compound, space group, case, experimental value, functional, remark, result
In3Al4P6As, Cm, "neutral vacancy on the In sublattice (V_In) (site 3 of 3), 42-atom supercell", -, TASK, "doubtful: the moment doesn't fit the electron count, so bands are partly filled on this k-mesh", calculated largest spacing between adjacent energy levels near the Fermi level 1.757 eV; calculated energy gap between occupied and unoccupied states 0.000 eV
Cs3CdBr5, I4/mcm, "Cd-site Zn (Zn_Cd), substitution level 1/4", -, HSE06+SOC, -, calculated largest spacing between adjacent energy levels near the Fermi level 4.297 eV; calculated energy gap between occupied and unoccupied states 4.297 eV
(010) Rb2AgTaS4 surface, Fddd, 16.9 Å slab, -, GGA-PBEsol, -, E_surf 0.2 J m-2
In3GaTe2Se2, Pm, -, -, MACE-MPA-0+D3(BJ) (machine-learned potential), -, compression modulus 24 GPa
Mn6CN2, P-31m, -, -, DFT-LDA, -, N(E) within ~0.4 eV of E_F 0.924 states/eV per atom; spin polarization near the Fermi level 15.93 %; highest spin moment of any atom 1.928 Bohr magnetons
BiTaO4 (bismuth tantalate), Pnc2, "Bi-site Sn (Sn_Bi), substitution level 1/4", undoped BiTaO4 (phase not stated): band gap 2.7 eV, HISS, -, calculated largest spacing between adjacent energy levels near the Fermi level 1.869 eV; calculated energy gap between occupied and unoccupied states 1.470 eV; total magnetization of the cell 1 Bohr magnetons; highest spin moment of any atom 0.234 Bohr magnetons
Mo2ReSe6, Cm, "sheet, 2-layer-thick film", -, HSE06+D3(BJ), -, electron work function 4.1 eV
Ta2Mo2S7Te, P3m1, "neutral vacancy on the S sublattice (V_S) (site 7 of 7), 36-atom supercell", -, SG4, -, N(E) within ~0.4 eV of E_F 0.360 states/eV per atom